Simulation summary

| formula | space group | system | experiment | theory | remark | ΔHf [eV/atom] |
|---|---|---|---|---|---|---|
| Ni7Al2Sn2 | P-6m2 | - | - | PET-OMat-S (machine-learned potential) | - | -0.3 |
| MoAl2B2 | Imm2 | - | - | GGA-PBEsol | - | 0.0 |
| TiPO3 | - | nanosheet | - | GGA-PBEsol | - | -2.1 |
| Ta2Mo2SeTe7 | P3m1 | - | - | GGA-PBE | doubtful: it includes the strain energy of another functional's geometry | -0.3 |
| B1 indium nitride | - | started as Pmmn | InN (P63mc): formation enthalpy -4.2 kcal/mol (298 K) | PET-OMAD-S (machine-learned potential) | - | 0.1 |
| Na3Ni3MnO8 | R-3m | - | - | PBE+U | - | -1.5 |
| Hf2TiMoSi2 | P21/m | - | - | GGA-PBE | - | -0.7 |
| KZn2Ga | F-43m | - | - | r²SCAN | - | 0.3 |
| SiNb2N3 | P-3m1 | - | - | GGA-PBEsol | doubtful: it includes the strain energy of another functional's geometry | -0.9 |
| YAlSe3 | Imma | - | - | revTPSS | doubtful: it includes the strain energy of another functional's geometry | -1.3 |
| CoAuSi2As2 | R3m | - | - | GGA-PBE | doubtful: it includes the strain energy of another functional's geometry | 0.1 |
| BaIn2V4O12 | I-4 | - | - | PBE+U | - | -2.3 |